First-principles data

compound  space group  functional  mean interatomic distance between strontium and its 5 nearest neighbouring atoms [Å]
BaSrPb2O6  Imm2  DFT (r2SCAN)  2.590